Calculated properties

r²SCAN predicts that Cr2 Ir1 O8 Sb1 (Cmmm, No. 65) (same cell size and shape as IrCr<sub>2</sub>BiO<sub>8</sub>) (remark: doubtful) has a magnetic moment of 0.33 μB/atom.

OFR2 gives Al1 C1 Co1 Fe2 (P4/mmm, No. 123) (under an applied pressure of 6 GPa) a magnetic moment of 0.39 μB/atom.

EV93 gives Mn1 Se5 Ta1 (P2<sub>1</sub>/m, No. 11) (+1.5% [010] uniaxial strain, lateral dimensions fixed) (remark: not the ground state) a magnetic moment of 0.54 μB/atom.

LDA gives Au2 Ge2 Np1 (I4/mmm, No. 139) (remark: not the ground state) a magnetic moment of 0.81 μB/atom.

r²SCAN gives EuAg2Si2 (I4/mmm) (-1.6% biaxial strain in the (110) plane) a magnetic moment of 1.36 μB/atom.

r²SCAN gives Mn1 P1 Sr1 (P4/nmm, No. 129) (under an applied pressure of 3 GPa) a magnetic moment of 0.65 μB/atom.

r²SCAN predicts that Fe6 Ga1 Ta1 (P4/mmm, No. 123) (uniaxial strain ∥ [001]: +1.5%) has a magnetic moment of 1.53 μB/atom.

r²SCAN predicts that ErPt3 (Pm-3m) has a magnetic moment of 0.76 μB/atom.

HSE12s gives H6 Li1 Mn1 Tl2 (P-3m1, No. 164) (under an applied pressure of 6 GPa) a magnetic moment of 0.20 μB/atom.

r2SCAN+rVV10 predicts that Fe1 Mn1 Ni5 Pt1 (Amm2, No. 38) (same cell size and shape as MnFeCoNi<sub>5</sub>) has a magnetic moment of 1.33 μB/atom.

WC gives BaVO2H (P4/mmm) a magnetic moment of 0.37 μB/atom.

r²SCAN gives MgCoIrSn (F-43m) a magnetic moment of 0.28 μB/atom.

OFR2 predicts that Co3 Ga2 Mn1 (P-3m1, No. 164) has a magnetic moment of 0.79 μB/atom.

r²SCAN gives O'3-NaNiO<sub>2</sub> (ε<sub>biax</sub> = +1.5% in the (001) plane) a magnetic moment of 0.25 μB/atom.

HSE12s gives Fe1 I3 Rb1 (P6<sub>3</sub>/mmc, No. 194) (parallel spin alignment) a magnetic moment of 0.80 μB/atom.

PBEsol predicts that Co1 W1 (Pm-3m, No. 221) (remark: not the ground state) has a magnetic moment of 0.79 μB/atom.

Experiment gives SrRuO3 (Pnma) a saturation moment per atom of 0.32 μB. HSE06 gives tetragonal perovskite SrRuO<sub>3</sub> (I4/mcm, No. 140) a magnetic moment of 0.40 μB/atom.

PBEsol gives Au1 Cr1 P1 Pt4 (P4/mmm, No. 123) a magnetic moment of 0.54 μB/atom.

HSE12s predicts that Fe1 Ir2 Zn1 (R-3m, No. 166) (up-up-down-down antiferromagnetic order) has a magnetic moment of 0.00 μB/atom.

BEEF-vdW predicts that Ni4 Pd1 Pt2 (R3m, No. 160) (in the ferromagnetic phase) has a magnetic moment of 0.50 μB/atom.

B3LYP predicts that matlockite-type GdOCl (uniaxial strain ∥ [001]: +3%) has a magnetic moment of 2.33 μB/atom.

HSE12s gives Cu2 Fe1 Zn1 (P4/mmm, No. 123) (remark: doubtful: the run may have ended in a false, metastable or unconverged electronic or spin state) a magnetic moment of 0.00 μB/atom.

MVS predicts that Cr1 S1 (P6<sub>3</sub>/mmc, No. 194) (remark: not the ground state) has a magnetic moment of 1.64 μB/atom.

HSE06 gives Dy1 Pb1 Pt1 (F-43m, No. 216) (remark: not the ground state) a magnetic moment of 1.84 μB/atom.